Computed values

TaNb$_{4}$Ni$_{4}$P$_{4}$ (I4/m); DFT-r2SCAN; per-atom electron population of the occupied Ta(5d) states 4.0; band center ε_5d − E$_{F}$ of occupied Ta states -2.91 eV; per-atom electron population of the occupied Nb(4d) states 4.4; band center ε_4d − E$_{F}$ of occupied Nb states -3.18 eV; per-atom electron population of the occupied Ni(3d) states 8.8; band center ε_3d − E$_{F}$ of occupied Ni states -2.40 eV
Ca3Ni4Cu4 (I-43m); DFT-r2SCAN; per-atom electron population of the occupied Ni(3d) states 9.0; band center ε_3d − E$_{F}$ of occupied Ni states -1.53 eV; per-atom electron population of the occupied Cu(3d) states 9.8; band center ε_3d − E$_{F}$ of occupied Cu states -2.74 eV
Pr$_{2}$Sc$_{3}$Si$_{4}$ (Pnma); DFT-r2SCAN; per-atom electron population of the occupied Pr(5d) states 2.3; band center ε_5d − E$_{F}$ of occupied Pr states -2.19 eV; per-atom electron population of the occupied Sc(3d) states 1.8; band center ε_3d − E$_{F}$ of occupied Sc states -1.75 eV; per-atom electron population of the occupied Si(3p) states 3.1; band center ε_3p − E$_{F}$ of occupied Si states -2.43 eV
Pd$_{3}$GaBi$_{2}$ (Cmc2$_{1}$); DFT-r2SCAN; per-atom electron population of the occupied Pd(4d) states 9.3; band center ε_4d − E$_{F}$ of occupied Pd states -3.20 eV; per-atom electron population of the occupied Ga(4s) states 1.3; band center ε_4s − E$_{F}$ of occupied Ga states -6.66 eV; per-atom electron population of the occupied Ga(4p) states 2.0; band center ε_4p − E$_{F}$ of occupied Ga states -3.35 eV
ScPd6Ga2 (C2/m); DFT-r2SCAN; per-atom electron population of the occupied Ga(4p) states 2.2; band center ε_4p − E$_{F}$ of occupied Ga states -3.58 eV
Hf$_{2}$Cu$_{2}$Be$_{15}$ (R-3m); DFT-r2SCAN; per-atom electron population of the occupied Hf(5d) states 2.9; band center ε_5d − E$_{F}$ of occupied Hf states -2.17 eV; per-atom electron population of the occupied Cu(3d) states 9.6; band center ε_3d − E$_{F}$ of occupied Cu states -3.93 eV
RbHg$_{2}$O$_{2}$ (P-1); DFT-r2SCAN; per-atom electron population of the occupied Rb(4p) states 6.0; rubidium 4p band centre (filled states only, valence band top at zero) -10.14 eV; per-atom electron population of the occupied Hg(5d) states 9.8; mercury 5d band centre (filled states only, valence band top at zero) -6.17 eV; per-atom electron population of the occupied O(2p) states 5.2; oxygen 2p band centre (filled states only, valence band top at zero) -1.91 eV
Ca$_{2}$Ag$_{3}$AlSn$_{4}$ (P-4m2); DFT-r2SCAN; per-atom electron population of the occupied Ag(4d) states 9.8; band center ε_4d − E$_{F}$ of occupied Ag states -5.47 eV; per-atom electron population of the occupied Al(3p) states 2.2; band center ε_3p − E$_{F}$ of occupied Al states -3.99 eV; per-atom electron population of the occupied Sn(5s) states 1.5; band center ε_5s − E$_{F}$ of occupied Sn states -7.62 eV
Hf$_{2}$ZrSb (Cmcm); DFT-r2SCAN; per-atom electron population of the occupied Sb(5p) states 3.7; band center ε_5p − E$_{F}$ of occupied Sb states -3.87 eV
MgZr$_{2}$In$_{2}$ (P4/mbm); DFT-r2SCAN; per-atom electron population of the occupied Zr(4d) states 3.2; band center ε_4d − E$_{F}$ of occupied Zr states -1.54 eV; per-atom electron population of the occupied In(5s) states 1.2; band center ε_5s − E$_{F}$ of occupied In states -6.18 eV; per-atom electron population of the occupied In(5p) states 2.7; band center ε_5p − E$_{F}$ of occupied In states -2.42 eV
C$_{16}$H$_{12}$F$_{5}$NO$_{2}$ (P2$_{1}$); r2SCAN+rVV10; per-atom electron population of the occupied N(2p) states 3.6; nitrogen 2p band centre (filled states only, valence band top at zero) -5.90 eV; per-atom electron population of the occupied F(2p) states 5.0; fluorine 2p band centre (filled states only, valence band top at zero) -6.90 eV
Hg$_{2}$PaF$_{7}$ (Cc); r2SCAN+rVV10; per-atom electron population of the occupied Hg(5d) states 9.9; mercury 5d band centre (filled states only, valence band top at zero) -4.65 eV; per-atom electron population of the occupied Pa(6d) states 1.3; protactinium 6d band centre (filled states only, valence band top at zero) -4.75 eV; per-atom electron population of the occupied Pa(5f) states 1.3; protactinium 5f band centre (filled states only, valence band top at zero) -3.62 eV
BaCaNi$_{3}$Ge$_{2}$ (Pmma); DFT-r2SCAN; per-atom electron population of the occupied Ba(5p) states 6.0; band center ε_5p − E$_{F}$ of occupied Ba states -13.60 eV; per-atom electron population of the occupied Ni(3d) states 9.0; band center ε_3d − E$_{F}$ of occupied Ni states -1.81 eV; per-atom electron population of the occupied Ge(4s) states 1.6; band center ε_4s − E$_{F}$ of occupied Ge states -8.87 eV
molybdomenite (lead(II) selenite); DFT-r2SCAN; per-atom electron population of the occupied O(2p) states 4.9; oxygen 2p band centre (filled states only, valence band top at zero) -2.87 eV
Tl3Ca2CeSe6 (C2/m); r2SCAN+rVV10; per-atom electron population of the occupied Tl(6s) states 1.8; band center ε_6s − E$_{F}$ of occupied Tl states -4.07 eV; per-atom electron population of the occupied Tl(6p) states 1.0; per-atom electron population of the occupied Ce(5d) states 2.2; per-atom electron population of the occupied Ce(4f) states 1.0; band center ε_4f − E$_{F}$ of occupied Ce states -0.78 eV
MgTi$_{4}$ (Immm); DFT-r2SCAN; per-atom electron population of the occupied Ti(3d) states 3.0; band center ε_3d − E$_{F}$ of occupied Ti states -1.10 eV
Mn6FeCo (P4/mmm); DFT-r2SCAN; per-atom electron population of the occupied Mn(3d) states 5.7; band center ε_3d − E$_{F}$ of occupied Mn states -3.21 eV; per-atom electron population of the occupied Fe(3d) states 7.0; band center ε_3d − E$_{F}$ of occupied Fe states -1.51 eV; per-atom electron population of the occupied Co(3d) states 7.9; band center ε_3d − E$_{F}$ of occupied Co states -2.27 eV
Y$_{8}$Sn$_{5}$Sb (I-4); DFT-r2SCAN; per-atom electron population of the occupied Sb(5s) states 1.5; band center ε_5s − E$_{F}$ of occupied Sb states -10.00 eV; per-atom electron population of the occupied Sb(5p) states 3.8; band center ε_5p − E$_{F}$ of occupied Sb states -3.15 eV
Sc3RuPd2Ga3 (P-62m); DFT-r2SCAN; per-atom electron population of the occupied Sc(3d) states 1.8; band center ε_3d − E$_{F}$ of occupied Sc states -2.19 eV; per-atom electron population of the occupied Ru(4d) states 7.5; band center ε_4d − E$_{F}$ of occupied Ru states -2.17 eV; per-atom electron population of the occupied Pd(4d) states 9.2; band center ε_4d − E$_{F}$ of occupied Pd states -3.70 eV
Ba$_{6}$Ca$_{2}$Ru$_{3}$TaO$_{18}$ (P3m1); DFT-r2SCAN; per-atom electron population of the occupied O(2p) states 5.1; oxygen 2p band centre (filled states only, valence band top at zero) -2.75 eV
calcium hafnium oxide (Imma); DFT-r2SCAN; per-atom electron population of the occupied Hf(5d) states 1.8; hafnium 5d band centre (filled states only, valence band top at zero) -2.86 eV; per-atom electron population of the occupied O(2p) states 5.1; oxygen 2p band centre (filled states only, valence band top at zero) -1.78 eV
SrCdGeSe4 (Ama2); r2SCAN+rVV10; per-atom electron population of the occupied Cd(4d) states 10; cadmium 4d band centre (filled states only, valence band top at zero) -7.93 eV; per-atom electron population of the occupied Ge(4s) states 1.3; germanium 4s band centre (filled states only, valence band top at zero) -9.37 eV; per-atom electron population of the occupied Ge(4p) states 2.3; per-atom electron population of the occupied Se(4p) states 4.8
C$_{20}$H$_{22}$Br$_{2}$I$_{2}$N$_{8}$O$_{4}$S$_{2}$ (P-1); r2SCAN+rVV10; per-atom electron population of the occupied C(2p) states 2.7; carbon 2p band centre (filled states only, valence band top at zero) -5.26 eV; per-atom electron population of the occupied H(1s) states 0.6; hydrogen 1s band centre (filled states only, valence band top at zero) -6.68 eV; per-atom electron population of the occupied O(2p) states 4.8; oxygen 2p band centre (filled states only, valence band top at zero) -3.56 eV
Ba$_{2}$CoIrGa$_{6}$ (R-3m); DFT-r2SCAN; per-atom electron population of the occupied Ga(4s) states 1.3; band center ε_4s − E$_{F}$ of occupied Ga states -6.49 eV; per-atom electron population of the occupied Ga(4p) states 2.2; band center ε_4p − E$_{F}$ of occupied Ga states -3.16 eV
Au$_{2}$SiTe$_{3}$ (Cc); r2SCAN+rVV10; per-atom electron population of the occupied Au(5d) states 9.7; gold 5d band centre (filled states only, valence band top at zero) -3.71 eV; per-atom electron population of the occupied Si(3p) states 2.5; per-atom electron population of the occupied Te(5s) states 1.8; tellurium 5s band centre (filled states only, valence band top at zero) -11.39 eV; per-atom electron population of the occupied Te(5p) states 4.3
LaTiPt$_{2}$Cu (I-4m2); DFT-r2SCAN; per-atom electron population of the occupied Pt(5d) states 8.9; band center ε_5d − E$_{F}$ of occupied Pt states -3.87 eV; per-atom electron population of the occupied Cu(3d) states 9.7; band center ε_3d − E$_{F}$ of occupied Cu states -2.78 eV
Hf$_{3}$Al$_{7}$ (C2/m); DFT-r2SCAN; per-atom electron population of the occupied Hf(5d) states 3.5; band center ε_5d − E$_{F}$ of occupied Hf states -2.40 eV; per-atom electron population of the occupied Al(3p) states 2.1; band center ε_3p − E$_{F}$ of occupied Al states -3.73 eV
Ba2Pd17 (R-3m); DFT-r2SCAN; per-atom electron population of the occupied Ba(5p) states 6.0; band center ε_5p − E$_{F}$ of occupied Ba states -12.61 eV; per-atom electron population of the occupied Pd(4d) states 9.4; band center ε_4d − E$_{F}$ of occupied Pd states -2.35 eV
NbFe$_{4}$Si$_{2}$ (P4$_{2}$/mnm); DFT-r2SCAN; per-atom electron population of the occupied Nb(4d) states 4.4; band center ε_4d − E$_{F}$ of occupied Nb states -2.52 eV; per-atom electron population of the occupied Fe(3d) states 6.8; band center ε_3d − E$_{F}$ of occupied Fe states -2.66 eV; per-atom electron population of the occupied Si(3p) states 3.2; band center ε_3p − E$_{F}$ of occupied Si states -4.15 eV
Y$_{6}$In$_{2}$Ga (P-62m); DFT-r2SCAN; per-atom electron population of the occupied Y(4d) states 1.9; band center ε_4d − E$_{F}$ of occupied Y states -1.24 eV; per-atom electron population of the occupied In(5s) states 1.2; band center ε_5s − E$_{F}$ of occupied In states -5.51 eV; per-atom electron population of the occupied In(5p) states 2.6; band center ε_5p − E$_{F}$ of occupied In states -1.41 eV
Ca$_{3}$LaAl$_{8}$ (R3m); DFT-r2SCAN; per-atom electron population of the occupied La(5d) states 2.6; band center ε_5d − E$_{F}$ of occupied La states -2.04 eV; per-atom electron population of the occupied La(4f) states 0.2; band center ε_4f − E$_{F}$ of occupied La states -1.28 eV; per-atom electron population of the occupied Al(3p) states 2.4; band center ε_3p − E$_{F}$ of occupied Al states -2.81 eV
Hf4ZnPN2 (P-6m2); DFT-r2SCAN; per-atom electron population of the occupied Hf(5d) states 2.8; band center ε_5d − E$_{F}$ of occupied Hf states -3.17 eV; per-atom electron population of the occupied Zn(3d) states 9.9; band center ε_3d − E$_{F}$ of occupied Zn states -6.92 eV; per-atom electron population of the occupied P(3p) states 3.7; band center ε_3p − E$_{F}$ of occupied P states -3.70 eV